DFT results

Within DFT (PBEsol), O₃SiZn (Ibam) (uniaxial strain ∥ [010]: +0.5%) is found to have a longest distance from O to its first shell of neighbours of 1.633 Å and a mean transverse strain of -0.206 %.

CuO₂Sn (Imma) (+2% (100) biaxial strain) was studied in DFT (PBEsol), where its longest distance from O to its first shell of neighbours equals 1.938 Å and its strain normal to the (100) plane equals -0.654 %.

Within DFT (PBE), ZrTi3O8 (Cm) (+2.4% biaxial strain in the (100) plane) is found to have a longest distance from O to its first shell of neighbours of 2.272 Å and a strain normal to the (100) plane of -2.360 %.

Within DFT (PBEsol), O₂Si (Pna2₁) (uniaxial strain ∥ [001]: +0.8%) is found to have a longest distance from O to its first shell of neighbours of 1.620 Å and a mean transverse strain of -0.009 %.

Within DFT (PBEsol), BaHfO₆SrZr (Pmmm) (uniaxial strain ∥ [001]: -0.5%) is found to have a longest distance from O to its first shell of neighbours of 2.075 Å and a mean transverse strain of 0.135 %.

Within rev-vdW-DF2, Sn2OF2 (C2/m) (+0.5% biaxial strain in the (001) plane) is found to have a longest distance from O to its first shell of neighbours of 2.126 Å and a strain normal to the (001) plane of -0.373 %.

Within DFT (PBEsol), O₅WZr (Pmn2₁) (+1.2% (010) biaxial strain) is found to have a longest distance from O to its first shell of neighbours of 2.083 Å and a strain normal to the (010) plane of -0.629 %.

Within DFT (PBE), Cr₃O₈Si (Pmmm) is found to have a longest distance from O to its first shell of neighbours of 1.977 Å.

Within DFT (PBEsol), Pb2ZrSnO6 (Amm2) (-0.75% biaxial strain in the (100) plane) is found to have a longest distance from O to its first shell of neighbours of 2.157 Å and a strain normal to the (100) plane of 0.533 %.

Within DFT (PBE), AgAu₂CuNa₁₂O₈ (Amm2) (-2% (001) biaxial strain) is found to have a longest distance from O to its first shell of neighbours of 2.462 Å and a strain normal to the (001) plane of 0.940 %.

Within DFT (PBEsol), Be₄La₂O₁₀ScY (P1) (uniaxial strain ∥ [001]: -1%) is found to have a longest distance from O to its first shell of neighbours of 1.683 Å and a mean transverse strain of 0.155 %.

VNbO4 (Cmmm) (-1% biaxial strain in the (010) plane) was studied in DFT (PBEsol), where its longest distance from O to its first shell of neighbours equals 2.005 Å and its strain normal to the (010) plane equals 0.463 %.